First-principles data

According to GGA-PBE, Hf5Al2C3 in R-3m (-2.4% biaxial strain in the (0001) plane) has an a-axis lattice constant of 3.205 Å, a unit-cell parameter c of 51.74 Å, a D_calc of 10.63 g cm⁻³, a mean NN distance of 2.389 Å, a minimum distance from C to its nearest neighbors of 2.207 Å and a d_max from C to its first coordination shell of 2.320 Å.
At the GGA-PBEsol level, Zr3NbC4 in R-3m (biaxial ε_∥ = -1%, (0001) plane) shows an a-axis lattice constant of 3.227 Å, a unit-cell parameter c of 32.17 Å, a D_calc of 7.118 g cm⁻³, a mean NN distance of 2.282 Å, a minimum distance from Nb to its nearest neighbors of 2.244 Å and a d_max from Nb to its first coordination shell of 2.244 Å.
According to GGA-PBEsol, SnSiC2 in R3m (biaxial ε_∥ = +2.4%, (0001) plane) has an a-axis lattice constant of 3.402 Å, a unit-cell parameter c of 16.26 Å, a D_calc of 5.221 g cm⁻³, a mean NN distance of 1.969 Å, a minimum distance from C to its nearest neighbors of 1.856 Å and a d_max from C to its first coordination shell of 2.200 Å.
According to r²SCAN, SbAl2PAs2 in I-4m2 (under 2 GPa pressure) has an a-axis lattice constant of 3.987 Å, a unit-cell parameter c of 18.44 Å, a D_calc of 4.039 g cm⁻³, a mean NN distance of 2.460 Å and an average distance from the Sb site to its 4 nearest neighbors of 2.772 Å.